First-principles data

| formula | case | theory | remark | log10 of the equilibrium fractional coverage by the intact molecule at 250 °C, ignoring reactions |
|---|---|---|---|---|
| amorphous SiO2 with 4.1 OH per nm² | trichloro(cyclopentadienyl)hafnium adsorbed on a full inhibitor layer of bis(dimethylamino)dimethylsilane (bound by SiMe2(NMe2)2 + H* → SiC4H12N* + C2H7N; 2.1 per nm²), 1.45 nm² cell, gas at 10 Pa | transition-state theory on HSE06-D3(BJ)//r²SCAN+rVV10 | not checked against measurements; one patch of a glass that a learned potential made; the slab has a lower form; with estimated vibrations | -6.4 |